DFT results

In1 Pd1 Sn1 (P4mm, tetragonal), 4 GPa by vdW-DF-cx -> average DOS within approximately ±0.2 eV of the Fermi level 0.420 states/eV per atom
Fe4 Ni5 (I4/m, tetragonal) by PBEsol+DMFT -> maximum long-time d-shell magnetic moment in the paramagnetic phase 1.940 μ_B, maximum instantaneous local moment of a d shell 2.428 μ_B
O6 Sn1 Y2 Zn1 (C2/m, monoclinic), 5 GPa by DFT-PBEsol -> optical absorption threshold at 10 per micron 4.508 eV, R(589 nm) 14.51 %, n at 589 nm 2.231, extinction coefficient k at 589 nm 0.000, n at 193 nm 2.728, extinction coefficient k at 193 nm 1.026
S5 Ta1 W1 (C2/c, monoclinic), 3 GPa by DFT-PBEsol -> cell volume per atom 20 Å3/atom
BaSrAgBi (F-43m) by DFT-r2SCAN (remark: doubtful: the gap is so narrow that the bands may be inverted) -> electron effective mass 0.14 mₑ
Bi2 Fe1 Zr6 (P-62m, hexagonal) by DFT-r2SCAN (remark: without LO-TO splitting) -> ω_max(Γ) 210 cm⁻¹
Ni4 S4 Zr1 (I-42m, tetragonal) by DFT-PBEsol -> cell volume per atom 16 Å3/atom
chalcopyrite AgAlSe2 by mBEEF -> calculated lowest direct band-gap energy E_dir 1.984 eV; vs expt.: band gap = 2.55 eV (chalcopyrite)
Hf2 La2 O7 (C2/m, monoclinic) by DFT-r2SCAN -> cell volume per atom 18 Å3/atom
niccolite (NiAs), (0001)-plane biaxial strain: +0.75% by DFT (LDA) -> lowest zone-center optical phonon frequency (negative if imaginary) 108.7 cm⁻¹
Cd2 Pb3 S5 (I4/mmm, tetragonal), (100)-plane biaxial strain: +1.5% by DFT-PBEsol (remark: doubtful: the gap is so narrow that the bands may be inverted) -> hole effective mass m_h* harmonically averaged over directions 0.216 mₑ
C2 Ga1 W3 (P6_3/mmc, hexagonal), -2.4% (0001) biaxial strain, out-of-plane dimension fixed by DFT-PBEsol -> average DOS within approximately ±0.4 eV of the Fermi level 0.598 states/eV per atom, ΔE vs. the undeformed cell 29.71 meV atom⁻¹, mean in-plane stress σ_∥ (positive = tensile) -16.39 GPa
N2 Si1 (Pa-3, cubic), (001)-plane biaxial strain: +2.4% by DFT (LDA) -> electron effective mass 0.67 mₑ
As6 Bi1 Cs3 Se12 (P-3, trigonal) by PET-OMat-S (machine-learned potential) -> lowest zone-center optical phonon frequency (negative if imaginary) 22.72 cm⁻¹
C1 S2 (Cmce, orthorhombic), (001)-plane biaxial strain: -0.8% by HSE06+D3 -> cell volume per atom 29 Å3/atom
Au2 Cu1 Sn3 (R-3c, rhombohedral) by SevenNet-l3i5 (machine-learned potential) -> lowest zone-center optical phonon frequency (negative if imaginary) 43.14 cm⁻¹